{"compound": "a-InGaZnO₄ (cooling rate 3 K/ps)", "system": "O atom (bonded to 1 In and 2 Ga; 2.56 Å from the defect) at interstitial H (charge -1; as H on metal; nearest metals In at 1.8 Å, Ga at 1.9 Å, Ga at 2.5 Å, Ga at 2.8 Å and In at 3.8 Å)", "method": "LAK on r2SCAN geometries", "remark": "such values missed their lab check; a learned potential made the glass; usually not the lowest form at this charge; includes a lasting rearrangement of the glass", "C_Q(¹⁷O) [MHz]": 5.74}